Simulation summary

Compound & System & Functional & Remark & Result \\
\hline
SiH3N(CH3)2* dissociating to SiH2N(CH3)2* + H* on Co/Si-terminated CoSi(100) at 0.6 iPr-dad/nm² & 1.56 nm² cell, iPr-dad: 1,4-diisopropyl-1,4-diazabutadiene & optB88-vdW//rev-vdW-DF2 & the same calculation in rev-vdW-DF2 missed its lab check on clean surfaces' barriers; it may split as it lands; the top lies below the separated reactants or products & activation energy (E_a) relative to the adsorbed reactant state -0.06 eV \\
a shorted capacitor of polar (Pca21) HfO2 (001) between Mo(110) electrodes & 8 cation planes thick, bcc Mo strained to fit the film, abrupt single-domain model, polarization counted from cubic fluorite, with 1/2 O removed and 1/2 N added for each outermost cation at its top interface, polarized toward the top interface & LDA on r2SCAN+rVV10 geometries & not checked against measurements & n-type Schottky barrier shift at the top interface with respect to the stoichiometric case -0.76 eV \\
nitrided SiO2 on Si0.75Ge0.25(110) strained to Si & O atom (bonded to 2 Si at 1.61 to 1.68 Å with an angle of 148°; 3.4 Å from the defect's centre; 0.5 Å into the amorphous SiO2 from the interface) at a Si dangling bond (backed by two Si and one Ge) (charge -1; 0.6 Å into the Si0.75Ge0.25 from the interface) in a stack & HSE06 & one small model of the interface & net charge on O from ground-state IAO population analysis -0.90 e \\
zinc interstitial in amorphous Ni50Ta50 & relaxed from the largest voids, mean over sites & PBEsol on r2SCAN geometries & not checked against measurements; a learned potential made the glass & E_sol (ref. bulk Zn) 0.67 eV; solution energy at the saddle point of the lowest-barrier hop, relative to bulk Zn 1.86 eV \\